First-principles data

In experiments on Cd (P63/mmc), the C33 is 51.3 GPa (hcp, single crystal), the C44 is 20.3 GPa (single crystal, 298 K, adiabatic) and the C66 is 37.5 GPa (hexagonal, single crystal, 298 K). When hcp Cd (P63/mmc) is calculated with rVV10, the c33 is 37.9 GPa, the c44 is 7.0 GPa and the c66 is 7.9 GPa.
When Ta₄AlC₃ MAX phase is calculated with revPBE, the c33 is 366 GPa, the c44 is 168 GPa and the c66 is 142 GPa.
Experimentally, UO2 (Fm-3m) has a C44 of 64.1 GPa (cubic, single crystal, 298 K). When UO2 (Fm-3m) is calculated with PBE+D3, the c33 is 382 GPa, the c44 is 72.2 GPa and the c66 is 72.2 GPa.
Measurements on PbTe (Fm-3m) find a C44 of 13 GPa (302 K, ultrasonic pulse-echo). We ran PBE on rock-salt PbTe (Fm-3m) and found that its c33 is 104 GPa, its c44 is 14.2 GPa and its c66 is 14.2 GPa.
When chalcopyrite zinc tin arsenide is calculated with OFR2, the c33 is 91.9 GPa, the c44 is 45.8 GPa and the c66 is 45.7 GPa.
We ran PBE on eulytite (bismuth orthosilicate) and found that its c33 is 121 GPa, its c44 is 47.0 GPa and its c66 is 47.0 GPa.
When chromium gallium carbide (P6₃/mmc) is calculated with r2SCAN0, the c33 is 279 GPa, the c44 is 95.9 GPa and the c66 is 104 GPa.
We ran r2SCAN+rVV10 on gillespite (BaFeSi₄O₁₀) and found that its c33 is 96.5 GPa, its c44 is 20.3 GPa and its c66 is 46.1 GPa.